Calculated properties

## Mg3Ag4Sn [Im-3m]
DFT-PBE results
net spin moment: 0.00 μB per atom

## Fe4BeB [I422]
DFT (r2SCAN) results
net spin moment: 1.64 μB per atom

## CoPd12B6 [R-3]
DFT (r2SCAN) results
remark: the magnetic order is undecided
net spin moment: 0.00 μB per atom

## VCoGa8 [P4/mmm]
DFT (r2SCAN) results
net spin moment: 0.00 μB per atom

## HfNiH [P-1]
DFT (r2SCAN) results
net spin moment: 0.00 μB per atom

## pyrochlore PbReO3
DFT (r2SCAN) results
net spin moment: 0.00 μB per atom

## InHf2NbO8 [P1]
DFT (r2SCAN) results
net spin moment: 0.00 μB per atom

## Pa2NiP2 [P6_3/mmc]
DFT (r2SCAN) results
net spin moment: 0.00 μB per atom

## Bi2MnCrO6 [P1]
r²SCAN+U results
net spin moment: 0.70 μB per atom

## CaBi2Al2O7 [R32]
DFT (r2SCAN) results
net spin moment: 0.00 μB per atom

## RbCdP [P4/nmm]
HSEsol results
net spin moment: 0.00 μB per atom

## Hg3GaAsSCl4 [P6_3mc]
r²SCAN+rVV10 results
net spin moment: 0.00 μB per atom

## Sr3Fe4O8Cl2 [C2/m]
DFT (r2SCAN) results
net spin moment: 0.00 μB per atom

## Nb2SeI6 [P-1]
r²SCAN+rVV10 results
net spin moment: 0.00 μB per atom

## SrSn2As2 [R-3m]
hybrid DFT (HSE06) results
net spin moment: 0.00 μB per atom

## TiMo2N3 [P-3m1]
DFT-PBE results
net spin moment: 0.00 μB per atom

## PbS [P21/m]
DFT (r2SCAN) results
net spin moment: 0.00 μB per atom

## PbI2 [Pa-3]
r²SCAN+rVV10 results
net spin moment: 0.00 μB per atom

## Hf2NbN2 [I4/mmm]
DFT (r2SCAN) results
net spin moment: 0.00 μB per atom

## Cs2MnCl5 [P4/mmm]
r²SCAN+U+rVV10 results
net spin moment: 0.00 μB per atom

## Lu2MgTiO6 [C2/m]
DFT (r2SCAN) results
net spin moment: 0.00 μB per atom

## VAsO4 [Cmmm]
r²SCAN+U results
net spin moment: 0.00 μB per atom

## Ac2CoScO6 [Fm-3m]
DFT-PBEsol results
net spin moment: 0.00 μB per atom

## Ti2CrH6 [Fm-3m]
DFT (r2SCAN) results
net spin moment: 0.17 μB per atom